Calculated properties

the aqueous oxidation of the Ge-Ge bond of Ge(GeH3)(OH)2-GeH3 (a cluster model of germanium) by Br2, 3 further explicit waters, etchant at 1 mol/L, one-step oxidation | ωB97M-V/C-PCM//B3LYP-D4 (remark: this method missed its lab check; ωB97M-V's barriers for Ge and SiGe are far above those from measured etch rates) | effective activation Gibbs energy at 25 °C (maximum rise above the lowest preceding minimum, reactants included): 82.9 kJ/mol | log10 of the reaction rate per bond in 1/s from the Eyring equation at 25 °C with 1 M etchant: -1.7
oxidation of the Ge-Ge bond of cluster-model germanium, Ge(GeH3)2(OH)-GeH3, by H2O2 with added HF in water, 3 extra explicit H2O, preassociated etchant at 1 mol/L, multistep oxidation | PBE0-D3(BJ)/SMD//B3LYP-D4 (remark: this method missed its lab check; ωB97M-V's barriers for Ge and SiGe are far above those from measured etch rates) | effective activation Gibbs energy at 25 °C (maximum rise above the lowest preceding minimum, reactants included): 128.3 kJ/mol | log10 of the Eyring rate constant per bond (s⁻¹) at 25 °C and 1 M preassociated etchant: -9.7
the aqueous cleavage of the Si-N bond of Si(NH2)F2-N(SiH3)2 (a cluster model of silicon nitride) by HF2⁻ with NH4⁺, 3 further explicit waters, etchant at 1 mol/L, its parts already together, associative path | r2SCAN-D4/SMD//B3LYP-D4 (remark: this method missed its lab check; probably overstates the barrier, as another protonated group would leave first; ωB97M-V's Si-N barriers are far below those from measured etch rates) | effective activation Gibbs energy at 25 °C (maximum rise above the lowest preceding minimum, reactants included): 40.6 kJ/mol | log10 of the Eyring rate constant per bond (s⁻¹) at 25 °C and 1 M preassociated etchant: 5.7
F⁻-assisted H2O2 oxidation of the Si–H bond in Si(SiH3)(OH)2-H in water (Si cluster model), 3 further explicit H2O molecules, [etchant] 1 M, preassociated, alternative path, multistep oxidation pathway | r2SCAN-D4/SMD//B3LYP-D4 (remark: this method missed its lab check) | effective activation Gibbs energy at 25 °C (maximum rise above the lowest preceding minimum, reactants included): 55.5 kJ/mol
aqueous cleavage of the Si-O bond of Si(OH)3-OSi(CH3)3 (a cluster model of a silylated oxide or low-k film) by acid hydrolysis with H3O⁺, extra explicit waters: 3, etchant: 1 M, mechanism: associative | LC-ωPBE-D3(BJ)/SMD//B3LYP-D4 (remark: this method missed its lab check; probably too high, as the hydronium must stay beside the bond) | effective activation Gibbs energy at 25 °C (maximum rise above the lowest preceding minimum, reactants included): 90.9 kJ/mol | log10 of the reaction rate per bond in 1/s from the Eyring equation at 25 °C with 1 M etchant: -3.1
wet-etch step in which OH⁻ cleaves the Si-O bond of Si(GeH3)3-OH, a cluster representing SiGe, in aqueous solution, extra explicit waters: 3, etchant: 1 M, mechanism: associative | ωB97M-V/C-PCM//B3LYP-D4 (remark: this method missed its lab check) | effective activation Gibbs energy at 25 °C (maximum rise above the lowest preceding minimum, reactants included): 50.9 kJ/mol | log10 of the reaction rate per bond in 1/s from the Eyring equation at 25 °C with 1 M etchant: 3.9
wet-chemical Si-Ge bond oxidation in SiGe (SiH(OH)2-GeH3 cluster) by aqueous H2O2 containing HCl, 3 extra explicit H2O, preassociated etchant at 1 mol/L, multistep oxidation | PBE0-D3(BJ)/SMD//B3LYP-D4 (remark: this method missed its lab check; ωB97M-V's barriers for Ge and SiGe are far above those from measured etch rates) | effective activation Gibbs energy at 25 °C (maximum rise above the lowest preceding minimum, reactants included): 71.7 kJ/mol | log10 of the Eyring rate constant per bond (s⁻¹) at 25 °C and 1 M preassociated etchant: 0.2
water attack facilitated by NH3(aq) on the SiN_x model cluster Si(NH2)2F-N(SiH3)2 with rupture of the Si–N bond, extra explicit waters: 3, etchant: 1 M, mechanism: associative | LC-ωPBE-D3(BJ)/SMD//B3LYP-D4 (remark: this method missed its lab check; probably overstates the barrier, as another protonated group would leave first; ωB97M-V's Si-N barriers are far below those from measured etch rates) | effective activation Gibbs energy at 25 °C (maximum rise above the lowest preceding minimum, reactants included): 71.6 kJ/mol | log10 of the reaction rate per bond in 1/s from the Eyring equation at 25 °C with 1 M etchant: 0.3
Si-O bond cleavage in Si(CH2CH2CF3)(OH)2-OSiH3 by HF2⁻ in water (cluster model of a low-k film or silane monolayer), extra explicit waters: 3, etchant: 1 M, mechanism: associative | PBE0-D3(BJ)/SMD//B3LYP-D4 (remark: this method missed its lab check) | effective activation Gibbs energy at 25 °C (maximum rise above the lowest preceding minimum, reactants included): 62.5 kJ/mol | log10 of the reaction rate per bond in 1/s from the Eyring equation at 25 °C with 1 M etchant: 1.8
breaking of the Sn-O bond in a cluster model of SnO2, Sn(OH)3-OSn(OH)3, by HF with H3O⁺ participation in the aqueous phase, 3 additional H2O treated explicitly, pre-associated etchant at 1 mol dm⁻³, initial addition of the new group to the metal as an alternative to the lowest route found | ωB97M-V/SMD//B3LYP-D4 (remark: this method missed its lab check; the metal has fewer neighbors than in many solids, so may react far more easily than its film; the metal may hold too few waters; ωB97M-V's barriers on metals are below measured ones; forms with a further bridge, which can be much lower, were left out) | effective activation Gibbs energy at 25 °C (maximum rise above the lowest preceding minimum, reactants included): 46.8 kJ/mol
water attack on B(OH)2–OSi(OH)3 with B–O bond rupture in the aqueous phase (molecular model of borosilicate glass), no extra explicit H2O, [etchant] = 1 M, direct route, no adduct | ωB97M-V/SMD//B3LYP-D4 (remark: this method missed its lab check) | effective activation Gibbs energy at 25 °C (maximum rise above the lowest preceding minimum, reactants included): 140.3 kJ/mol | log10 of the Eyring rate constant per bond (s⁻¹) in pure water at 25 °C: -11.8
HF2⁻-mediated Si–O bond scission in aqueous SiF3-OZr(OH)3 (a molecular model of zirconium silicate), extra explicit waters: 3, etchant: 1 M, mechanism: associative | r2SCAN-D4/SMD//B3LYP-D4 (remark: this method missed its lab check; the metal has fewer neighbors than in many solids, so may react far more easily than its film; the metal may hold too few waters; forms with a further bridge, which can be much lower, were left out) | effective activation Gibbs energy at 25 °C (maximum rise above the lowest preceding minimum, reactants included): 53.2 kJ/mol | log10 of the reaction rate per bond in 1/s from the Eyring equation at 25 °C with 1 M etchant: 3.5
solution-phase Si–Cl scission by HF (halogen-etched silicon model cluster Si(SiH3)3–Cl, water as solvent), A-type (associative) path, +1 explicit H2O, 1 M etchant | ωB97M-V/C-PCM//B3LYP-D4 (remark: this method missed its lab check) | effective activation Gibbs energy at 25 °C (maximum rise above the lowest preceding minimum, reactants included): 61.8 kJ/mol | log10 of the reaction rate per bond in 1/s from the Eyring equation at 25 °C with 1 M etchant: 2.0
Si–H oxidation reaction of SiF3-H with the ClO⁻ ion in aqueous solution, with 3 extra water molecules treated explicitly, 1 mol L⁻¹ etchant, oxidation via a multistep mechanism | LC-ωPBE-D3(BJ)/SMD//B3LYP-D4 (remark: this method missed its lab check; only the oxidant's O transfer was searched, and its Cl transfer may be much faster) | activation free energy at 25 °C (largest rise from the reactants or any earlier minimum, on or off the pathway): 90.9 kJ/mol | log10 of the reaction rate per bond in 1/s from the Eyring equation at 25 °C with 1 M etchant: -3.1
aqueous cleavage of the Si-B bond of SiH2(OH)-BH3⁻ (a cluster model of boron-doped silicon) by OH⁻ with N(CH3)4⁺, direct reaction with 1 M pre-associated etchant without forming an adduct, 3 extra explicit solvent waters | ωB97M-V/SMD//B3LYP-D4 (remark: this method missed its lab check) | effective activation Gibbs energy at 25 °C (maximum rise above the lowest preceding minimum, reactants included): 142.0 kJ/mol | log10 of the Eyring rate constant per bond (s⁻¹) at 25 °C and 1 M preassociated etchant: -12.1
wet-chemical Si-Ge bond oxidation in SiGe (Si(GeH3)2(OH)-GeH3 cluster) by aqueous H2O2 containing NH3, 3 extra explicit H2O, preassociated etchant at 1 mol/L, multistep oxidation | ωB97M-V/SMD//B3LYP-D4 (remark: this method missed its lab check; ωB97M-V's barriers for Ge and SiGe are far above those from measured etch rates) | effective activation Gibbs energy at 25 °C (maximum rise above the lowest preceding minimum, reactants included): 68.7 kJ/mol | log10 of the Eyring rate constant per bond (s⁻¹) at 25 °C and 1 M preassociated etchant: 0.8